wurtzite ZnO (space group P63mc, No. 186), silver–magnesium defect pair (Ag_Zn–Mg_Zn), charge +1, spin 1, about C1 symmetry, nucleus: Ag with 4 O at 2.08 to 2.13 Å, part of the defect and with the most spin; DD-PBE0 on HSE06 geometries (remark: transition-metal guests' couplings missed their lab check; the orbital term is left out, and may be large); axial ¹⁰⁷Ag hyperfine coupling b (A∥ = a + 2b): -4.33 MHz
beta-Si3N4 (space group P63/m, No. 176), silver dopant on a silicon site (Ag_Si), charge +1, spin 2, about Cs symmetry, nucleus: Ag with 4 N at 2.02 to 2.05 Å, part of the defect, 2.03 Å from the atom with the most spin; PBEsol on HSE06 geometries (remark: transition-metal guests' couplings missed their lab check; the ground state is unsure; the orbital term is left out, and may be large); axial ¹⁰⁷Ag hyperfine coupling b (A∥ = a + 2b): -2.41 MHz